clean TiN(100), reaction imidazole → N2C3H3* + H* (by N-H scission, with the H going to the surface's N), 1.16 nm² supercell, gas pressure 10 Pa | transition-state theory on optB88-vdW//r2SCAN+rVV10 (remark: r2SCAN+rVV10 missed its lab check on sticking probabilities; its electronic state is in doubt; the product can fall back, so it assumes a further step that takes 1 s; with estimated vibrations) | log10 of the net rate per site in s⁻¹, ignoring competing reactions (150 °C): -5.2 | log10 of the net rate per site in s⁻¹, ignoring competing reactions (250 °C): -6.6 | log10 of the net rate per site in s⁻¹, ignoring competing reactions (350 °C): -7.6 | log10 of the net rate per site in s⁻¹, ignoring competing reactions (450 °C): -8.3